Calculated properties

Crystal  Symmetry  System  Method  Remark  Result
monoclinic Cs2SrSn2S4(110)  C2/m, no. 12  7.9 Å slab  rSCAN  -  ionization potential 4.05 eV
wurtzite-stannite Ag2HgSnSe4  -  antimony on the silver site, 1-in-8 replacement  DFT-LDA  doubtful: it includes the strain energy of another functional's geometry  substitutional energy 1.01 eV